Simulation summary

| compound | symmetry | method | result |
|---|---|---|---|
| Nb2IrB2 | Cmmm | GGA-PBE | magnetic moment 0.00 μ_B/atom |
| Mn$_3$Ir$_3$BeGe$_2$ | P-62m, #189 | r²SCAN | computed electronic band gap 0.00 eV |